First-principles data

| compound | symmetry | system | observed | theory | calculated smallest direct gap [eV] |
|---|---|---|---|---|---|
| InAlN2 | Pmc21 | -2.4% biaxial strain in the (010) plane, other dimensions held | Al0.5In0.5N (alloy, wurtzite, P63mc): optical gap = 2.56 eV (film, sputtered on sapphire, degenerate n-type 10^20-10^21 cm-3, Burstein-Moss shifted) | hybrid DFT (HSE06) | 2.744 |
| Mg4ZnSe5 | R3m | - | - | DD-RSH-CAM+SOC | 3.700 |